Computed values

Calculations on TaIrCoCu [No. 216] with DFT (r2SCAN) yield a formation energy per atom of -0.24 eV per atom.

Calculations on Sc2CrMnCSi2 [Cm] (Cm order with 33% unlike pairs) with AM05 (remark: doubtful: it includes the strain energy of another functional's geometry) yield a formation energy per atom of -0.63 eV per atom.